DFT results

PBEsol run on Cu3TaAs2I2 [Cmm2, #35], +1.5% biaxial strain in the (010) plane finished: volume = 24.3 Å³ per atom
PET-OMat-S (machine-learned potential) run on Hf2ZrC2N [P3m1, #156] finished: volume = 12.4 Å³ per atom